Calculated properties

1. CsUCuSe3 in Cmcm, No. 63: DFT-PBEsol longest U–neighbour distance in the first coordination sphere 2.808 Å
2. UCdO4 in Cmmm, +0.8% uniaxial strain along [001]: DFT (r2SCAN) longest U–neighbour distance in the first coordination sphere 2.182 Å, mean transverse normal strain -0.345 %